Calculated properties

Zr<sub>5</sub>RuFe<sub>4</sub> intermetallic (P4/mmm); r²SCAN (remark: doubtful); bulk modulus K 117 GPa
ordered Ge<sub>0.5</sub>Si<sub>3</sub>Sn<sub>0.5</sub>C<sub>3</sub> (Cm), neutral C-on-Si antisite defect (site 1 of 6), cell size N<sub>atoms</sub> = 28; r2SCAN+SOC; density of states N(E) averaged over approximately E<sub>F</sub> ± 0.4 eV 0.078 states/eV per atom